Simulation summary

Q: What does DFT-HSE06 give for silver substituting for germanium (Ag_Ge) in tetragonal GeO₂ (remark: this charge state isn't settled)?
A: The nearest-neighbour distance d_NN of Ag (neighbour: O), charge -2 is 2.07 angstrom and the Δr(Ag) from the lattice site, q = -2 is 0.00 angstrom.

Q: What does DFT-HSE06 give for silver at an interstitial site (Agᵢ) in rhombohedral TiBaO₃?
A: The nearest-neighbour distance d_NN of Ag (neighbour: O), charge +3 is 1.96 angstrom, the nearest-neighbour distance d_NN of Ag (neighbour: O), charge +2 is 2.09 angstrom and the nearest-neighbour distance d_NN of Ag (neighbour: O), charge +1 is 2.10 angstrom.

Q: What does DFT-HSE06 give for silver substituting for hafnium (Ag_Hf) in tetragonal HfO₂ (space group P4₂/nmc)?
A: The nearest-neighbour distance d_NN of Ag (neighbour: O), charge +1 is 1.92 angstrom, the Δr(Ag) from the lattice site, q = +1 is 0.26 angstrom, the nearest-neighbour distance d_NN of Ag (neighbour: O), charge -2 is 2.11 angstrom, the Δr(Ag) from the lattice site, q = -2 is 0.17 angstrom, the nearest-neighbour distance d_NN of Ag (neighbour: O), charge -3 is 2.38 angstrom and the Δr(Ag) from the lattice site, q = -3 is 0.00 angstrom.

Task: estimate the DD-RSH-CAM result for silver substituting for niobium (Ag_Nb) in B-Nb₂O₅.
Answer: nearest-neighbour distance d_NN of Ag (neighbour: O), charge +6 2.04 angstrom, Δr(Ag) from the lattice site, q = +6 0.11 angstrom, nearest-neighbour distance d_NN of Ag (neighbour: O), charge +5 2.04 angstrom, Δr(Ag) from the lattice site, q = +5 0.17 angstrom, nearest-neighbour distance d_NN of Ag (neighbour: O), charge +1 2.01 angstrom and Δr(Ag) from the lattice site, q = +1 0.42 angstrom

Task: estimate the DFT-HSE06 result for silver at an interstitial site (Agᵢ) in rhombohedral TiZrPb₂O₆ (space group R3m) (remark: this charge state isn't settled).
Answer: nearest-neighbour distance d_NN of Ag (neighbour: O), charge +6 1.98 angstrom, nearest-neighbour distance d_NN of Ag (neighbour: O), charge +5 1.98 angstrom, nearest-neighbour distance d_NN of Ag (neighbour: O), charge +3 1.98 angstrom, nearest-neighbour distance d_NN of Ag (neighbour: O), charge +2 2.13 angstrom, nearest-neighbour distance d_NN of Ag (neighbour: O), charge +1 2.25 angstrom and nearest-neighbour distance d_NN of Ag (neighbour: O), charge -1 2.30 angstrom